Calculated properties

[HSE06 hybrid DFT] CaMgY2 (space group P4/mmm) (remark: doubtful: it includes the strain energy of another functional's geometry): enthalpy of formation = -0.02 eV per atom
[r2SCAN meta-GGA] monoclinic Be₂ZnCdSTe₃ (space group C2, No. 5): enthalpy of formation = -0.55 eV per atom
[r2SCAN+SOC] tetragonal Sr₄Ca₃ (space group I4/mmm, No. 139) (remark: doubtful: it includes the strain energy of another functional's geometry): enthalpy of formation = 0.02 eV per atom
[SevenNet-0 (machine-learned potential)] rhombohedral LuY₂Fe₉ (space group R3̄m, No. 166): enthalpy of formation = -0.15 eV per atom
[DFT-LDA] orthorhombic Co₅Ag₃ (space group Cmmm, No. 65): enthalpy of formation = 0.44 eV per atom
[MACE-MPA-0 (machine-learned potential)] CuAl2O4 (space group Fd-3m): enthalpy of formation = -2.41 eV per atom; vs experimental value: formation enthalpy = -1823 kJ/mol (298 K)
[PET-OMat-S (machine-learned potential)] Y3Sc7 (space group C2/m): enthalpy of formation = 0.07 eV per atom
[r2SCAN meta-GGA] CrBr2 (space group P42/mnm): enthalpy of formation = -1.12 eV per atom; vs experimental value: CrBr2 (monoclinic, C2/m): formation enthalpy = -302.1 kJ/mol (298 K)
[DFT-LDA] trigonal ZrW₂Cr₃N₆ (space group P312, No. 149) (remark: doubtful: it includes the strain energy of another functional's geometry): enthalpy of formation = -1.14 eV per atom
[HSE06 hybrid DFT] monoclinic SrRhBi (space group P2₁/m, No. 11) (remark: doubtful: it includes the strain energy of another functional's geometry): enthalpy of formation = -0.67 eV per atom
[r2SCAN+rVV10] monoclinic CoIrPt₄Al₈ (space group C2/m, No. 12) (remark: doubtful: it includes the strain energy of another functional's geometry): enthalpy of formation = -0.97 eV per atom
[r2SCAN meta-GGA] monoclinic Hf₂Zr₂VSe₁₀ (space group C2/m, No. 12) (remark: doubtful: it includes the strain energy of another functional's geometry): enthalpy of formation = -1.39 eV per atom